Calculated properties

Task: estimate the LDA result for (Ga, Ta) co-doped monoclinic HfO<sub>2</sub> (P21/c) with 12.5% Ga and 12.5% Ta on the cation sites (fully relaxed Hf<sub>24</sub>Ga<sub>4</sub>Ta<sub>4</sub>O<sub>64</sub> supercell, one special quasi-random structure) (remark: not checked against measurements).
Answer: pseudocubic short-axis length 5.010 angstrom, intermediate-length cell edge in the pseudocubic setting 5.063 angstrom and maximum pseudocubic lattice parameter 5.217 angstrom

Q: What does transition-state theory on rev-vdW-DF2//r²SCAN+rVV10 give for the reaction [C4H9S]* + MoCl5 → Cl* + [C4H9S]MoCl4 at a full inhibitor layer of butanethiol (bound by BuSH + OH* → C4H9S* + H2O; 3.0 per nm²) on hydroxylated m-ZrO<sub>2</sub>(-111) slab carrying 4.5 bridging OH per nm² (A = 1.33 nm², P = 10 Pa) (remark: not checked against measurements; no saddle was found; the products lie above the transition state; with estimated vibrations)?
A: The log10 of the reaction probability at 400 °C is 0.0.